Calculated properties

[HSEsol+SOC] Ga3AlN4 in R3m, no. 160: computed electronic band gap = 3.4 eV; vs experiment: Al0.25Ga0.75N (alloy, amorphous): optical gap = 4.1 eV (film, from transmission cutoff near 300 nm, UV-visible transmission)
[DFT (LDA)] Ca3Ga4Si2 in C2/m, no. 12, (110) face, t_film = 7.8 Å: electronic density of states near the Fermi level (within about 0.2 eV) = 0.520 states/eV per atom
[AM05] Nb5Si3 in P63/mcm: electronic density of states near the Fermi level (within about 0.4 eV) = 0.714 states/eV per atom
[MACE-MPA-0 (machine-learned potential)] HfW2Fe9 in R-3m, no. 166, neutral V_Fe center (6-fold site), relative to the pure elements, supercell of 36 atoms: formation energy E_f = 1.7 eV